DFT results

When a sheet of ZnHgBr4 is calculated with DFT (PBEsol), the electron effective mass m* is 0.43 m_0. We ran DFT (PBEsol) on ordered Ge<sub>0.4</sub>Si<sub>0.6</sub> (Imm2, No. 44) (-0.5% uniaxial strain parallel to [001]) (remark: doubtful: the gap is so narrow that the bands may be inverted) and found that its electron effective mass m* is 0.26 m_0. We ran DFT (PBE) on MgSnTa<sub>2</sub>O<sub>8</sub> (Amm2, No. 38) (under biaxial strain of +1% in the (010) plane, other dimensions fixed) and found that its electron effective mass m* is 1.07 m_0. When tetragonal BiOCl (P4/nmm, No. 129) is calculated with PBE+D3(BJ), the electron effective mass m* is 0.38 m_0. We ran GFN1-xTB (tight binding) on GeSi<sub>2</sub>N<sub>4</sub> (Pm, No. 6) (-3% uniaxial strain parallel to [001]) (remark: doubtful) and found that its electron effective mass m* is 0.89 m_0. When B20 RuSi is calculated with DFT (PBE) (remark: doubtful: the gap is so narrow that the bands may be inverted), the electron effective mass m* is 1.00 m_0. When BAs (F-43m, No. 216) (in the unit cell of BP) is calculated with r2SCAN meta-GGA, the electron effective mass m* is 0.28 m_0. We ran r2SCAN meta-GGA on Ba<sub>2</sub>ZrSnO<sub>6</sub> (P4/mmm, No. 123) and found that its electron effective mass m* is 0.33 m_0. When ordered Sr<sub>0.5</sub>Ba<sub>0.5</sub>ZrO<sub>3</sub> (Amm2, No. 38) is calculated with PBEsol+U, the electron effective mass m* is 0.53 m_0. When Y<sub>2</sub>Zr<sub>2</sub>O<sub>7</sub> pyrochlore is calculated with DFT (PBEsol), the electron effective mass m* is 0.70 m_0. When Ge<sub>5</sub>HfN<sub>8</sub> (Pm, No. 6) is calculated with DFT (PBE), the electron effective mass m* is 0.25 m_0. We ran DFT (PBEsol) on AlBNP (P3m1, No. 156) (-1% (0001) biaxial strain) and found that its electron effective mass m* is 0.41 m_0. We ran DFT-LDA on InAlN2 (Pna21) (+1% uniaxial strain along [010]) and found that its electron effective mass m* is 0.21 m_0. We ran DFT-LDA on Pb<sub>4</sub>Sn<sub>2</sub>P<sub>2</sub>O<sub>13</sub> (Imm2, No. 44) and found that its electron effective mass m* is 0.24 m_0. We ran DFT (PBE) on hexagonal La2O3 (P-3m1) (+2% uniaxial strain along [0001], other dimensions held) (remark: doubtful) and found that its electron effective mass m* is 1.52 m_0. When Pb2TiHfO6 (Amm2) (at 3 GPa) is calculated with DFT (PBE) (remark: doubtful), the electron effective mass m* is 1.01 m_0.